First-principles data

According to HSE06 hybrid DFT, Ag3AuIn4O8 (R-3m) has a theoretical E_gap of 1.7 eV.
At the HSE12s level, Ti2TaNi2Al5 (P4/mbm) shows a theoretical E_gap of 0.0 eV.
At the HISS level, HgSeTe4Zn4(010) surface (Cm) (d_slab = 4.3 Å) shows a theoretical E_gap of 3.2 eV.
At the optPBE-vdW level, C4HfNb2V(100) surface (I4/mmm) (d_slab = 4.4 Å) shows a theoretical E_gap of 0.0 eV.
According to MS-PBEl, Ba4InZn2 (R-3m) has a theoretical E_gap of 0.0 eV.
At the r2SCAN meta-GGA level, TiMn4Al (F-43m) shows a theoretical E_gap of 0.0 eV.
At the DFT (PBEsol) level, CaGaInPd2(100) surface (P4/nmm) (d_slab = 4.3 Å) shows a theoretical E_gap of 0.0 eV.
According to HISS, Nb10Ti(001) surface (C2/m) (d_slab = 12.3 Å) has a theoretical E_gap of 0.0 eV.